Hf2S3Se in Cm, sheet, 2 layers; rVV10; E$_{vac}$ − E$_{CBM}$ 5.28 eV
dhcp Al in P63/mmc, neutral Al vacancy (site 2 of 2), 36-atom cell, from the pure elements; SCAN (remark: doubtful: it includes the strain energy of another functional's geometry); formation energy 0.81 eV
Hf2TiC3 in Immm, (001) surface, 14.3 Å film; DFT (PBEsol); DOS near E$_{F}$ (about ±0.2 eV) 0.272 states/eV per atom
elemental iron, (111)-oriented film, ≈7-Å-thick layer; LDA (VWN); total magnetic moment per atom 2.22 μB per atom
AgCuAl in C2/m, #12, (100) facet, 13.1-Å-thick slab; DFT-LDA; DOS near E$_{F}$ (about ±0.2 eV) 0.316 states/eV per atom
HfNbAl6 in C2/m; DFT (r2SCAN); DOS near E$_{F}$ (about ±0.4 eV) 0.242 states/eV per atom
HfNiGeSi in P2$_{1}$/m, #11, (010) facet, 7.3-Å-thick slab; DFT (PBEsol); calculated band-gap energy 0.00 eV
TiC2O6 in C222; rSCAN; calculated band-gap energy 3.12 eV
ordered W$_{0.5}$Mo$_{0.5}$N in P$\bar{6}$m2, #187, (11$\bar{2}$0) facet, 7.1-Å-thick slab; r2SCAN+rVV10; vacuum work function 4.54 eV
indium(II) selenide in Pnnm, #58, (010) facet, 16.7-Å-thick slab; DFT-LDA; specific surface energy 0.60 J/m^2
copper chromium diselenide in R3m, #160, (11$\bar{2}$0) facet, 7.4-Å-thick slab; DFT (r2SCAN); total magnetic moment per atom 0.75 μB per atom
ordered SnS$_{1.5}$Se$_{0.5}$ in Cm, #8; PBE+D3(BJ); average layer spacing d$_{avg}$ 5.881 Å